Computed values

B3As2Sb (Imm2), Imm2 site ordering
functional: PBE
cell parameter a: 3.513 Å
lattice constant b: 10.54 Å
lattice constant c: 4.978 Å
mass density: 5.478 g/cc
average nearest-neighbor distance: 2.112 Å

Ti3Pt3Ge2Si (P3m1), biaxial ε_∥ = -0.5%, (0001) plane
functional: PBE
cell parameter a: 4.191 Å
lattice constant c: 10.37 Å
mass density: 9.499 g/cc
average nearest-neighbor distance: 2.558 Å
shortest Pt–neighbor distance in the first coordination shell: 2.528 Å
maximum first-shell bond length around platinum: 2.626 Å

BiSeCl (Pnma), external pressure of 3 GPa
functional: PBE
remark: doubtful: the cell's symmetry or starting geometry may have kept it from a lower structure
cell parameter a: 13.13 Å
lattice constant b: 4.042 Å
lattice constant c: 6.577 Å
mass density: 6.151 g/cc
average nearest-neighbor distance: 2.837 Å
shortest Bi–neighbor distance in the first coordination shell: 2.819 Å

HfCrAl (Pm)
functional: PBE
cell parameter a: 5.130 Å
lattice constant b: 8.493 Å
lattice constant c: 5.136 Å
interaxial angle β in the conventional cell: 119.6 degrees